## amorphous SiO2 with 4.1 OH/nm², band of the symmetric C-H stretch of CH3 bonded to Si (2 modes per cell) at the reacting site after the step O-H* + SiMe3(NC4H8) → O-SiMe2(NC4H8)* + CH4, simulation cell of 1.5 nm²
r2SCAN+rVV10 results
remark: one small patch, and a learned potential made the glass; the product may have lower forms
mean length of the stretching bonds: 1.094 Å
Cartesian force constant between the bond's two atoms (along the bond): 30.1 eV/Å²